DFT-r2SCAN predicts that an O atom (of a hydroxyl; neighbours Ga at 1.86 Å (which has 4 O), Ga at 1.93 Å (4 O); H at 0.997 Å; 1.0 Å from the defect) at interstitial H (charge +1; as a hydroxyl; nearest metals Ga at 2.4 Å, Ga at 2.5 Å, Zn at 2.9 Å, Zn at 3.1 Å and Ga at 3.2 Å) in amorphous InGaZnO4 of low density (5.24 g/cm³) (remark: not checked against measurements; a learned potential made the glass; without the cell's charged background, about 0.2 eV higher per unit of positive charge; with the core hole its sign may differ) has an initial-state O 1s core-level binding energy shift relative to the O average in the defect-free film of 0.96 eV and an initial-state oxygen 1s core-electron binding energy minus that of the same atom without the defect of 1.17 eV.